Calculated properties

Within HSE06 ΔSCF on r²SCAN+rVV10 geometries, a surface Hf atom (bonded to 6 O, and to Cl of the adsorbate; 1.0 Å below the adsorbate-free surface's top heavy atom; one of 2 alike) beside intact adsorbed MoO2Cl2 on clean m-HfO2(-111) (0.76 nm⁻² coverage) (remark: its lab check passed, but had no case like this; less sure for a transition metal in a compound) is found to have a core-level Hf 4f7/2 binding-energy shift (relative to the substrate's own line) of 0.15 eV.